First-principles data

TiGeSi₂N₄O₂ in P1 by DFT (PBE) => mixing energy relative to GeSiN₂O and TiSiN₂O in the Cm structure 18.96 meV/atom